Calculated properties

low-density a-InGaZnO₄ model with ρ = 4.75 g·cm⁻³, O atom (bonded to 2 In and 1 Ga; 3.35 Å from the defect) at interstitial H (charge +1; as a hydroxyl; nearest metals In at 2.7 Å, In at 2.8 Å, Zn at 2.9 Å, In at 3.2 Å and In at 3.6 Å)
functional: LAK on r2SCAN geometries
remark: such values missed their lab check; a learned potential made the glass; includes a lasting rearrangement of the glass; the sign means little, as η is near 1
quadrupole coupling C_Q of ¹⁷O: -3.47 MHz